Calculated properties

We ran HSE06@PBE on BeZnSeTe [R3m] (-1% biaxial strain in the (0001) plane) and found that its theoretical minimum direct band gap is 2.374 eV. When B2NP [P-4m2] (-1.5% (001) biaxial strain, out-of-plane dimension fixed) is calculated with PBE0@PBE, the theoretical minimum direct band gap is 2.748 eV.